Q: What does WC give for a (001)-oriented Rh surface (17.0 Å film) (remark: doubtful: it includes the strain energy of another functional's geometry)?
A: The γ_surf is 2.80 J m⁻².

Task: estimate the HSE06 result for a (110)-oriented HfNH surface (space group F-43m) (10.4 Å film).
Answer: theoretical direct band gap 2.823 eV